Calculated properties

## aqueous oxidation of the Si-As bond of SiH2(OH)-AsH2 (a cluster model of arsenic-doped silicon) by H2O2, stepwise oxidative pathway, 1 M etchant, 3 added explicit waters
ωB97M-V/SMD//B3LYP-D4 results
remark: this method missed its lab check
Gibbs energy barrier at 25 °C (largest rise from the reactants or any minimum reached first): 104.1 kJ/mol
log10 of the Eyring rate per bond in s⁻¹ (25 °C, 1 mol/L of etchant): -5.4
log10 of the second-order Eyring rate constant per bond in L mol⁻¹ s⁻¹ (25 °C, dilute limit): -5.4

## dissociative ionization of gaseous AlBrI into AlBr + I⁺ + 2 e⁻ by electron impact
B2GP-PLYP-D3(BJ)//ωB97X-D3(BJ) results
remark: not checked against measurements
thermochemical threshold energy at 0 K: 11.91 eV

## AlN, C_Al, charge 0, spin 1/2, about Cs symmetry, nucleus: Al with 4 N at 1.87 to 2.03 Å, 3.15 Å from the atom with the most spin
PBEsol on HSE06 geometries results
quadrupole coupling eQVzz/h of ²⁷Al: -7.75 MHz
net spin on the atom (in its Voronoi cell): 0.031 electrons

## gas-phase dissociative ionization e⁻ + TiCp(NH2)2 → TiCp(NH2) + NH2⁺ + 2 e⁻
ωB97M-V//ωB97X-D3(BJ) results
remark: not checked against measurements
thermochemical threshold energy at 0 K: 14.96 eV

## amorphous InGaZnO4 of low density (4.75 g/cm³), O atom (bonded to 1 In, 1 Ga and 2 Zn; 2.91 Å from the defect) at an O vacancy holding two H (charge 0; as two H on metals; the missing O was bonded to 2 In and 1 Zn; nearest metals In at 2.1 Å, In at 2.5 Å, Zn at 2.5 Å, Zn at 2.6 Å and Zn at 3.7 Å)
r2SCAN meta-GGA results
remark: such values missed their lab check; a learned potential made the glass
quadrupole coupling C_Q of ¹⁷O: 3.01 MHz
field-gradient asymmetry η: 0.67

## N,N'-dimethylacetamidinate adsorbates on the Al/Sc-terminated Al3Sc(111) surface, 1.16 nm² cell, Me-amd: N,N'-dimethylacetamidinate
rev-vdW-DF2 results
work function (0.9 per nm²): 3.89 eV
mean Bader charge per adsorbate (0.9 per nm²): -2.24 e
work function (1.7 per nm²): 3.48 eV
mean Bader charge per adsorbate (1.7 per nm²): -2.24 e
work function (2.6 per nm²): 2.94 eV
mean Bader charge per adsorbate (2.6 per nm²): -1.80 e

## H-terminated Ge(001)-(2×1) except at the reaction site, reaction SiH3* → SiH* + H2(g) (elimination from an adsorbed fragment; the group's H leaves with one of its own H atoms) at the two atoms of one dimer (Ge-SiH3 and Ge-H), slab model with a 2.56 nm² lateral cell
RPBE//r²SCAN+rVV10 results
remark: not checked against measurements
activation barrier: 2.11 eV
reverse barrier (from the adsorbed products): 0.37 eV

## amorphous indium gallium zinc oxide with an atomic ratio of In:Ga:Zn = 1:2:1, Ga atom (bonded to 4 O; 2.47 Å from the defect) at interstitial H (charge -1; as a hydroxyl; nearest metals Zn at 2.3 Å, Zn at 2.4 Å, Ga at 2.5 Å, In at 2.7 Å and In at 3.0 Å)
LAK on r²SCAN geometries results
remark: such values missed their lab check; a learned potential made the glass; metals trap two of the electrons, and in HSE06 such forms are almost never as stable as charge +1
quadrupole coupling C_Q of ⁷¹Ga: -13.9 MHz